Computed values

crystal & system & method & remark & proposed-path peak energy vs. separately adsorbed products [eV] \\
\hline
the reaction O3* → O2* + O* on Ir(111) precovered with 2.5 Me-amd per nm² & 1.61 nm² cell, Me-amd: N,N'-dimethylacetamidinate & optB88-vdW//rev-vdW-DF2 & the same calculation in rev-vdW-DF2 missed its lab check on clean surfaces' barriers; an adsorbed state may be short-lived; no saddle was found on the path & 2.15 \\
surface reaction O$_{3}$_ads → O$_{2}$_ads + O_ads on Rh(211) with 5.6 × 10¹⁴ cm⁻² of preadsorbed Cl & surface cell area 1.07 nm² & optB88-vdW//rev-vdW-DF2 & the same calculation in rev-vdW-DF2 missed its lab check on clean surfaces' barriers; an adsorbed state may be short-lived; no saddle, as the path falls straight to the products; a reactant or product has no intact minimum & 1.30 \\